| Crystal | Symmetry | Method | Unit-cell edge length a [angstrom] | Lattice parameter c [angstrom] |
|---|---|---|---|---|
| CaIr2NbTi | I-4m2 | r2SCAN | 4.361 | 10.53 |